Computed values

formula & system & functional & remark & result \\
\hline
clean Ru(0001) & reaction Ru(tmm)(CO)3 → Ru(tmm)(CO)3* (between the inhibitors; Ru(tmm)(CO)3 = tricarbonyl(trimethylenemethane)ruthenium) at a full inhibitor layer of 1,2,4-triazole (bound by triazole → C2H3N3*; 3.8 per nm²), less one molecule per cell,, 1.57 nm² surface unit cell & rev-vdW-DF2//r2SCAN+rVV10 & not checked against measurements; the inhibitors move aside, over an unknown barrier; the top may be a constrained point on the way into the layer & apparent barrier (transition state vs. separated reactants) -0.21 eV; activation energy from the adsorbed state 0.44 eV \\
a-Al₂O₃ with a surface OH coverage of 7.2 per nm² & reaction O-H* + AlMe2(OiPr) → O-AlMe2* + iPrOH (AlMe2(OiPr) = isopropoxodimethylaluminium) at a full inhibitor layer of acetylacetone (enol) (bound by Hacac + OH* → C5H7O2* + H2O; 3.6 per nm²), 1.11 nm² surface unit cell & rev-vdW-DF2//r2SCAN+rVV10 & not checked against measurements; one patch of a glass that a learned potential made; the slab has a lower form & apparent barrier (transition state vs. separated reactants) 0.82 eV; activation energy from the adsorbed state 2.25 eV; ETS(inhibited) − ETS(uninhibited), each at its best site 2.97 eV; adsorbed-product state energy with respect to the isolated reactants -0.35 eV; reaction energy including product desorption, relative to the separated reactants -0.80 eV \\